InGaZnO4 with an amorphous structure, Zn atom (neighbours O at 1.90, 1.99, 1.99 and 2.00 Å; nearest metal Ga at 3.15 Å; 2.29 Å from the defect) at interstitial H (charge +1; as a hydroxyl; nearest metals Zn at 2.3 Å, Zn at 2.3 Å, Zn at 2.6 Å, Zn at 2.6 Å and In at 2.8 Å) | LAK ΔSCF on r2SCAN geometries (remark: not checked against measurements; a learned potential made the glass; without the cell's charged background, about 0.2 eV higher per unit of positive charge) | Zn 2p core-level binding energy shift relative to the Zn average in the defect-free film: -0.04 eV